DFT results

Compound	Symmetry	Method	Remark	Heat of formation [eV/atom]
Nb2PdZr2	I4/mmm	rev-vdW-DF2	doubtful: it includes the strain energy of another functional's geometry	-0.3
Cu2TiZr	P4mm	MS-B86bl	-	-0.1
BaSbAs	Amm2	LDA	-	-0.8
K2LiIrCl6	I4/m	LDA	doubtful: it includes the strain energy of another functional's geometry	-1.6
CNbRuW	P-6m2	r²SCAN	-	-0.2
HfNbRuZn	I4/mmm	MS-PBEl	-	-0.3
Al3AsSb2	Imm2	PET-MAD-S 1.6 (machine-learned potential)	-	-0.4
AgAuIn4	P4/mmm	PET-OMat-S (machine-learned potential)	-	-0.2